compound  system  functional  remark  result
gaseous CoCl2(py)  name: dichloro(pyridine)cobalt  G0W0@ωB97X-D3(BJ)//ωB97X-D3(BJ)  not checked against measurements  binding energy of occupied level 25 (counted from the highest, with levels of like energy grouped) 15.0 eV; binding energy of occupied level 26 (counted from the highest, with levels of like energy grouped) 15.1 eV; binding energy of occupied level 27 (counted from the highest, with levels of like energy grouped) 15.6 eV; binding energy of occupied level 28 (counted from the highest, with levels of like energy grouped) 15.8 eV; binding energy of occupied level 29 (counted from the highest, with levels of like energy grouped) 16.0 eV; binding energy of occupied level 30 (counted from the highest, with levels of like energy grouped) 17.2 eV
gaseous Rh(iPr-amd)  name: (N,N'-diisopropylacetamidinato)rhodium  G0W0@ωB97X-D3(BJ)//ωB97X-D3(BJ)  not checked against measurements; a ground state's spin is unsure; spin-contaminated  binding energy of occupied level 25 (counted from the highest, with levels of like energy grouped) 23.3 eV; binding energy of occupied level 26 (counted from the highest, with levels of like energy grouped) 23.3 eV; binding energy of occupied level 27 (counted from the highest, with levels of like energy grouped) 24.8 eV; binding energy of occupied level 28 (counted from the highest, with levels of like energy grouped) 26.6 eV; binding energy of occupied level 29 (counted from the highest, with levels of like energy grouped) 28.7 eV
gaseous Pd(OH)(hfac)  name: (hexafluoroacetylacetonato)(hydroxo)palladium  G0W0@ωB97X-D3(BJ)//ωB97X-D3(BJ)  not checked against measurements  binding energy of occupied level 25 (counted from the highest, with levels of like energy grouped) 26.1 eV; binding energy of occupied level 26 (counted from the highest, with levels of like energy grouped) 29.7 eV; binding energy of occupied level 27 (counted from the highest, with levels of like energy grouped) 33.3 eV; binding energy of occupied level 28 (counted from the highest, with levels of like energy grouped) 38.6 eV
gaseous Mo(MeCp)2  name: bis(methylcyclopentadienyl)molybdenum  G0W0@ωB97X-D3(BJ)//ωB97X-D3(BJ)  not checked against measurements  binding energy of occupied level 25 (counted from the highest, with levels of like energy grouped) 26.6 eV